First-principles data

- NpMnBa3S6 (R-3c): r²SCAN+rVV10 average partial charge on barium by Bader partitioning 1.48 e, average partial charge on manganese by Bader partitioning 1.25 e, average partial charge on neptunium by Bader partitioning 1.98 e, average partial charge on sulfur by Bader partitioning -1.28 e
- CdKRbH4 (Cmcm): DFT-r2SCAN average partial charge on rubidium by Bader partitioning 0.81 e, average partial charge on potassium by Bader partitioning 0.82 e, average partial charge on cadmium by Bader partitioning 0.52 e, average partial charge on hydrogen by Bader partitioning -0.54 e
- Pd2RhBa8 (C2/m): r²SCAN+rVV10 average partial charge on barium by Bader partitioning 0.63 e, average partial charge on rhodium by Bader partitioning -1.84 e, average partial charge on palladium by Bader partitioning -1.60 e
- C8HN4O2Rb (P21/c): r²SCAN+rVV10 average partial charge on rubidium by Bader partitioning 0.91 e, average partial charge on carbon by Bader partitioning 0.78 e, average partial charge on oxygen by Bader partitioning -1.22 e, average partial charge on nitrogen by Bader partitioning -1.30 e, average partial charge on hydrogen by Bader partitioning 0.51 e
- AgPdO2 (I4122): DFT-r2SCAN average partial charge on silver by Bader partitioning 0.92 e, average partial charge on palladium by Bader partitioning 0.91 e, average partial charge on oxygen by Bader partitioning -0.91 e
- SnSrSe2F (P4/nmm): DFT-r2SCAN average partial charge on strontium by Bader partitioning 1.62 e, average partial charge on tin by Bader partitioning 1.09 e, average partial charge on selenium by Bader partitioning -0.92 e, average partial charge on fluorine by Bader partitioning -0.86 e
- InIrRhTi (I-4m2): DFT-r2SCAN average partial charge on titanium by Bader partitioning 1.56 e, average partial charge on rhodium by Bader partitioning -0.80 e, average partial charge on iridium by Bader partitioning -1.35 e, average partial charge on indium by Bader partitioning 0.60 e
- KTeOF3 (P21): DFT-r2SCAN average partial charge on potassium by Bader partitioning 0.90 e, average partial charge on tellurium by Bader partitioning 2.54 e, average partial charge on oxygen by Bader partitioning -1.20 e, average partial charge on fluorine by Bader partitioning -0.75 e
- GaZr4S8 (R-3m): r²SCAN+rVV10 average partial charge on gallium by Bader partitioning 0.86 e, average partial charge on zirconium by Bader partitioning 2.09 e, average partial charge on sulfur by Bader partitioning -1.15 e
- SnIn6Ag2 (C2/m): DFT-r2SCAN average partial charge on silver by Bader partitioning -0.42 e, average partial charge on indium by Bader partitioning 0.19 e, average partial charge on tin by Bader partitioning -0.29 e
- AuCu3Ca2Ge4 (P-4m2): DFT-r2SCAN average partial charge on calcium by Bader partitioning 1.42 e, average partial charge on copper by Bader partitioning -0.24 e, average partial charge on gold by Bader partitioning -0.86 e, average partial charge on germanium by Bader partitioning -0.31 e
- AlPtPd (Pnma): DFT-r2SCAN average partial charge on palladium by Bader partitioning -0.80 e, average partial charge on platinum by Bader partitioning -1.28 e, average partial charge on aluminum by Bader partitioning 2.08 e